Computed values

An In atom (bonded to 6 N) of gaseous tris(N,N'-diisopropylformamidinato)indium (In(iPr-fmd)3) (isolated gas-phase molecule) was studied in r2SCAN on r2SCAN+rVV10 geometries, where its Bader charge of In (ground state) equals 1.80 e and its Bader charge of In (with the core hole, counting its charge) equals 2.18 e.
A surface In atom (bonded to 3 P, and to Cl of the adsorbate; 0.4 Å below the adsorbate-free surface's top heavy atom; one of 2 alike) beside intact adsorbed HfCl4 on clean InP(110) slab (surface coverage 0.68 nm⁻²) was studied in r2SCAN on r2SCAN+rVV10 geometries, where its Bader charge of In (ground state) equals 0.97 e and its Bader charge of In (with the core hole, counting its charge) equals 1.13 e.
P on O's site in InGaZnO4 (P2/m) (Ga and Zn ordered in rows, charge -1, on the O site with 1 Zn at 1.98 Å and 3 In at 2.15 to 2.17 Å, atom: In with 5 O at 2.09 to 2.32 Å and 1 P at 2.39 Å, 2.4 Å from the defect) was studied in DFT-r2SCAN, where its Bader charge of In (ground state) equals 1.68 e and its change in the Bader charge of In (from the perfect crystal) equals -0.26 e.
Within r2SCAN on r2SCAN+rVV10 geometries, an In atom (in C2H6In; bonded to 2 C, and to O of the surface) of reacted InMe3 (split into C2H6In (on O) and CH3 (on Si)) on dried amorphous SiO2 surface with strained, exposed Si and a free OH density of 1.4 nm⁻² (surface coverage 0.69 nm⁻²) (remark: one small patch, and a learned potential made the glass; the surface is metastable, as it has a lower form; other products may be lower) is found to have a Bader charge of In (ground state) of 1.34 e, a Bader charge of In (with the core hole, counting its charge) of 1.75 e and an adsorbate's gain of Bader electrons with the core hole (which overstates the charge transfer) of 0.18.
Within r2SCAN+rVV10, one indium atom on free-standing monolayer 1H-MoS2 with one molybdenum vacancy (in its adsorbed configuration) is found to have a Bader charge of In of 0.74 e, a Hirshfeld moment of In of 0.01 μB, a net spin moment of 1 μB and a shortest In-S distance of 2.71 Å.
An In atom (bonded to 2 C and Cl) of gaseous chlorodimethylindium (InMe2Cl) (isolated molecule) was studied in r2SCAN on r2SCAN+rVV10 geometries, where its Bader charge of In (ground state) equals 1.27 e and its Bader charge of In (with the core hole, counting its charge) equals 1.65 e.
an interstitial In impurity in hydrogenated silicon carbonitride dielectric (amorphous SiCN:H, [H] = 39 at.%) (net charge +1, mean of the cells) was studied in DFT-r2SCAN (remark: the glass is a bond-switching model), where its Bader charge of In (at the transition state of migration) equals 0.81 e, its net spin moment (at the transition state of migration) equals 0 μB, its distance from In to its nearest atom (at the transition state of migration) equals 2.29 Å and its strain energy of the glass (at the transition state of migration) equals 0.29 eV.
Within r2SCAN+rVV10, one In atom on free-standing monolayer 1T-TiS2 with one S vacancy in the upper face (where it lands from below) is found to have a Bader charge of In of 0.74 e, a Hirshfeld moment of In of 0.00 μB, a net spin moment of 3 μB and a shortest In-S distance of 2.84 Å.
Within r2SCAN on r2SCAN+rVV10 geometries, a surface In atom (bonded to 5 O and F; 1.3 Å below the surface's top heavy atom; one of 3 alike) of fluorinated bixbyite In2O3(111) at a bridging F coverage of 3.4 nm⁻² is found to have a Bader charge of In (ground state) of 1.97 e and a Bader charge of In (with the core hole, counting its charge) of 2.39 e.
Within r2SCAN+rVV10, single In atom on free-standing graphene with a six-atom vacancy (one ring removed) whose 6 edge atoms are substituted by O (in its adsorbed configuration) is found to have a Bader charge of In of 0.91 e and a shortest In-O distance of 2.85 Å.
In adatom on a free-standing 1H-MoSe2 monolayer with two neighbouring V_Se2 column vacancies, top and bottom Se missing in each (in its adsorbed configuration) was studied in r2SCAN+rVV10, where its Bader charge of In equals 0.59 e, its Hirshfeld moment of In equals 0.00 μB, its net spin moment equals 1 μB, its shortest In-Se distance equals 2.97 Å and its shortest In-Mo distance equals 3.33 Å.
An In atom (in ClIn; bonded to Cl, and to 3 Rh of the surface) of reacted InCl3 (split into ClIn (on Rh) and 2 × Cl (on Rh)) on bare (111)-oriented rhodium surface (surface coverage 1.01 nm⁻²) was studied in r2SCAN on r2SCAN+rVV10 geometries (remark: other products may be lower), where its Bader charge of In (ground state) equals 0.94 e, its Bader charge of In (with the core hole, counting its charge) equals 0.97 e and its adsorbate's gain of Bader electrons with the core hole (which overstates the charge transfer) equals 0.96.
In on Al's site at the intrinsic stacking fault on (111) in AlSb (F-43m) (charge 0) was studied in r2SCAN (VASP), where its Bader charge of In (on the site nearest the fault plane) equals 0.5 e, its shortest In-Sb distance (on the site nearest the fault plane) equals 2.807 Å, its displacement of In off its site (on the site nearest the fault plane) equals 0.01 Å, its Bader charge of In (far from the fault) equals 0.5 e, its shortest In-Sb distance (far from the fault) equals 2.801 Å and its displacement of In off its site (far from the fault) equals 0.00 Å.
Within DFT-r2SCAN, an extra In atom in organosilicate glass (SiCOH) with one methyl group to three Si (charge +1, mean over cells) (remark: the glass is a bond-switching model) is found to have a Bader charge of In (at the start of migration) of 0.90 e, a net spin moment (at the start of migration) of 0 μB, a distance from In to its nearest atom (at the start of migration) of 2.61 Å and a strain energy of the glass (at the start of migration) of 0.30 eV.
Within DFT-r2SCAN, an In atom dissolved interstitially in amorphous SiO2 (total cell charge +2, mean over cells of the lowest-energy site) (remark: a learned potential made the glass) is found to have a Bader charge of In of 1.50 e and a net spin moment of 1 μB.
An In atom (in CH3In; bonded to C, and to 3 Ir of the surface) of reacted InMe3 (split into CH3In (on Ir) and 2 × CH3 (on Ir)) on Ir(111)-(2×2) with 0.25 ML of O in fcc sites (surface coverage 0.98 nm⁻²) was studied in r2SCAN on r2SCAN+rVV10 geometries (remark: other products may be lower), where its Bader charge of In (ground state) equals 1.06 e, its Bader charge of In (with the core hole, counting its charge) equals 1.16 e and its adsorbate's gain of Bader electrons with the core hole (which overstates the charge transfer) equals 0.91.
An In atom (bonded to 3 Ru of the surface) of reacted InCl3 (split into In (on Ru) and 3 × Cl (on Ru)) on O(2×2)/Ru(0001) surface with hcp-site O at 1/4 ML coverage (surface coverage 0.99 nm⁻²) was studied in r2SCAN on r2SCAN+rVV10 geometries (remark: other products may be lower), where its Bader charge of In (ground state) equals 0.68 e, its Bader charge of In (with the core hole, counting its charge) equals 0.90 e and its adsorbate's gain of Bader electrons with the core hole (which overstates the charge transfer) equals 0.81.
In on the Ti site (In(Ti)) in TiAl3 (I4/mmm, #139) was studied in DFT-r2SCAN, where its Bader charge of In equals -0.64 e, its magnetic moment of In equals 0.0 μB, its relaxation volume equals 9.9 Å³ and its shortest In-Al distance equals 2.80 Å.
Zr on the Ga site (Zr(Ga)) in CuAu-I ordered InGaAs2 (P-4m2, #115) (In and Ga in alternate (001) planes (the real alloy is mostly random), charge +1, atom: In with 4 As at 2.62 to 2.65 Å, 4.2 Å from the defect) was studied in DFT-r2SCAN, where its Bader charge of In (ground state) equals 0.71 e and its change in the Bader charge of In (from the perfect crystal) equals 0.00 e.
Within DFT-r2SCAN, an extra In atom in OSG (SiCOH) with a methyl group on every Si (total cell charge +2, mean over cells of the lowest-energy site) (remark: the glass is a bond-switching model) is found to have a Bader charge of In of 1.46 e and a net spin moment of 1 μB.
Within DFT-r2SCAN, an added In atom in a-SiN:H (H content 20 at.%) (total cell charge +2, mean over cells of the lowest-energy site) (remark: the glass is a bond-switching model; the guest binds to a flaw of the glass in some cells) is found to have a Bader charge of In of 1.21 e and a net spin moment of 1 μB.
an In atom dissolved interstitially in amorphous Si2N2O (total cell charge +2, mean over cells of the lowest-energy site) was studied in DFT-r2SCAN (remark: a learned potential made the glass; the guest binds to a flaw of the glass in some cells), where its Bader charge of In equals 1.32 e and its net spin moment equals 1 μB.
an interstitial In atom in fluorinated silicate glass (SiOF) containing 7% F (net charge +1, mean of the cells) was studied in DFT-r2SCAN (remark: the glass is a bond-switching model), where its Bader charge of In (at the start of migration) equals 0.95 e, its net spin moment (at the start of migration) equals 0 μB, its distance from In to its nearest atom (at the start of migration) equals 2.73 Å and its strain energy of the glass (at the start of migration) equals 0.23 eV.